Simulation summary

SevenNet-0 (machine-learned potential) predicts that SiO₂ (space group #62) has a formation energy of -2.58 eV/atom. Measurements on SiO2 (quartz, P3121) find a formation enthalpy of -209.9 kcal/mol (298 K).
PET-MAD-S 1.6+D3(BJ) (machine-learned potential) predicts that AsSCl (space group #156) has a formation energy of -0.45 eV/atom.